Simulation summary

Li2TlYO4 (space group I-4m2, No. 119) by DFT-r2SCAN → formation energy -2.18 eV per atom
MgMn2F6 (space group R3, No. 146) by r²SCAN+U → formation energy -3.18 eV per atom